GaAl3N4 in Cm, (010) surface, 4.7 Å film by LDA (remark: doubtful: it includes the strain energy of another functional's geometry) -> surface energy 2.50 J m-2
Al₂CTe (11-20) surface in No. 160, 12.7 Å film by PET-MAD-S 1.6 (machine-learned potential) -> surface energy 0.40 J m-2
Ti₂Nb₅ (110) surface in No. 12, 9.0 Å film by PBE -> surface energy 2.14 J m-2
CaCrO4 in I41/amd, (110) surface, 7.8 Å film by WC (remark: doubtful) -> surface energy 0.51 J m-2
TiPtSiGe in Pmn21, (100) surface, 3.6 Å film by PBEsol (remark: doubtful: it includes the strain energy of another functional's geometry) -> surface energy 1.49 J m-2
ordered Mg₀.₂Cd₀.₂Zn₀.₆Se (11-20) surface in No. 160, 4.1 Å film by PBE+D3 -> surface energy 0.50 J m-2
FeCoPtNi (110) surface in No. 99, 7.3 Å film by LDA (remark: doubtful) -> surface energy 2.66 J m-2
InGa4P5 in Imm2, (100) surface, 7.9 Å film by PET-OMAD-S (machine-learned potential) -> surface energy 0.81 J m-2
Hf4C3N in R-3m, (11-20) surface, 4.9 Å film by PET-OMat-S (machine-learned potential) -> surface energy 3.45 J m-2
ilmenite-type magnesium metastannate (0001) surface, 14.3 Å film by PBE -> surface energy 0.83 J m-2
ZrTaC₂ (11-20) surface in No. 166, 4.8 Å film by LDA (remark: doubtful: it includes the strain energy of another functional's geometry) -> surface energy 4.01 J m-2
Sc₂AlN₃ (001) surface in No. 139, 6.5 Å film by SevenNet-l3i5 (machine-learned potential) -> surface energy 0.78 J m-2
ScNbSi₂ (100) surface in No. 31, 7.4 Å film by PET-OMat-S (machine-learned potential) -> surface energy 1.65 J m-2
Ge3SSeTe in P3m1, (11-20) surface, 4.0 Å film by LDA (remark: doubtful: it includes the strain energy of another functional's geometry) -> surface energy 0.36 J m-2
TiRu2Al in P4/mmm, (110) surface, 4.3 Å film by r²SCAN -> surface energy 2.61 J m-2
AuAl (010) surface in No. 11, 3.5 Å film by PBEsol (remark: doubtful: it includes the strain energy of another functional's geometry) -> surface energy 1.03 J m-2
hcp titanium (0001) surface, 13.8 Å film by PW91 (remark: doubtful: it includes the strain energy of another functional's geometry) -> surface energy 2.10 J m-2; vs experiment: Ti (P63/mmc): mean surface energy = 1.7 J/m²
RuCuAl₂ (110) surface in No. 123, 4.3 Å film by SevenNet-l3i5 (machine-learned potential) -> surface energy 1.57 J m-2
InGa₂Al₃N₆ (010) surface in No. 8, 4.8 Å film by PBEsol -> surface energy 2.17 J m-2
BZO (100) surface in No. 140, 9.0 Å film by r²SCAN+D3(BJ)-ATM -> surface energy 1.49 J m-2
TaSi (0001) surface in No. 194, 19.7 Å film by LDA -> surface energy 1.55 J m-2
mattagamite (cobalt ditelluride), (010) surface plane, 9.4 Å film by PBEsol (remark: doubtful: it includes the strain energy of another functional's geometry) -> surface energy 0.60 J m-2
ordered Hf₀.₅Zr₀.₅O₂ (100) surface in No. 59, 7.1 Å film by r²SCAN (remark: doubtful: it includes the strain energy of another functional's geometry) -> surface energy 1.25 J m-2
NiCuAl in I4mm, (110) surface, 10.3 Å film by PBEsol -> surface energy 1.67 J m-2